Q: What does ωB97M-V//ωB97X-D3(BJ) give for gaseous MnH(CO)3 (name: tricarbonylhydridomanganese) (remark: not checked against measurements; a ground state's spin is unsure; spin-contaminated)?
A: The vertical electron affinity is 1.10 eV and the adiabatic electron affinity is 1.46 eV.

Q: What does B2GP-PLYP-D3(BJ)//ωB97X-D3(BJ) give for gaseous TiClI (name: chloroiodotitanium) (remark: not checked against measurements; probably a little low, as the bonds to iodine come out too short)?
A: The vertical electron affinity is 1.20 eV.

Task: estimate the CCSD(T)//ωB97X-D3(BJ) result for gaseous HfO (name: hafnium monoxide) (remark: not checked against measurements; includes a large, rough spin-orbit shift).
Answer: vertical electron affinity 0.48 eV, adiabatic electron affinity 0.58 eV and anion vertical detachment energy 0.63 eV

Task: estimate the ωB97M-V//ωB97X-D3(BJ) result for gaseous Au(N2) (name: (dinitrogen)gold) (remark: not checked against measurements; unsure, as CCSD(T) disagrees).
Answer: vertical electron affinity 1.86 eV, adiabatic electron affinity 1.90 eV and anion vertical detachment energy 1.91 eV

Q: What does ωB97M-V//ωB97X-D3(BJ) give for gaseous Cu(NH2)(acac) (name: (acetylacetonato)(amido)copper) (remark: not checked against measurements; the double hybrid and the other functionals disagree)?
A: The vertical electron affinity is 0.79 eV, the adiabatic electron affinity is 1.53 eV and the anion vertical detachment energy is 2.49 eV.

Task: estimate the CCSD(T)//ωB97X-D3(BJ) result for gaseous AsO2I (name: iododioxoarsenic) (remark: not checked against measurements; probably a little low, as the bonds to iodine come out too short).
Answer: vertical electron affinity 1.53 eV and anion vertical detachment energy 3.63 eV

Task: estimate the CCSD(T)//ωB97X-D3(BJ) result for gaseous IrI(CO)2 (name: dicarbonyliodoiridium) (remark: not checked against measurements; probably a little low, as the bonds to iodine come out too short).
Answer: vertical electron affinity 1.78 eV and anion vertical detachment energy 2.64 eV

Task: estimate the PBE0-D3(BJ)//ωB97X-D3(BJ) result for gaseous SnI (name: tin monoiodide) (remark: not checked against measurements; probably a little low, as the bonds to iodine come out too short).
Answer: vertical electron affinity 1.35 eV and anion vertical detachment energy 1.54 eV

Task: estimate the B2GP-PLYP-D3(BJ)//ωB97X-D3(BJ) result for gaseous InClI (name: chloroiodoindium) (remark: not checked against measurements; probably a little low, as the bonds to iodine come out too short).
Answer: vertical electron affinity 2.66 eV and anion vertical detachment energy 3.57 eV

Task: estimate the CCSD(T)//ωB97X-D3(BJ) result for gaseous AlFCl2 (name: dichlorofluoroaluminium) (remark: not checked against measurements).
Answer: vertical electron affinity 0.13 eV, adiabatic electron affinity 1.21 eV and anion vertical detachment energy 2.49 eV

Task: estimate the B2GP-PLYP-D3(BJ)//ωB97X-D3(BJ) result for gaseous ZrCl (name: zirconium monochloride) (remark: not checked against measurements; a ground state's spin is unsure; spin-contaminated).
Answer: vertical electron affinity 1.03 eV and adiabatic electron affinity 1.08 eV

Q: What does ωB97M-V//ωB97X-D3(BJ) give for gaseous FeOF (name: fluorooxoiron) (remark: not checked against measurements; a ground state's spin is unsure)?
A: The vertical electron affinity is 2.47 eV and the adiabatic electron affinity is 2.54 eV.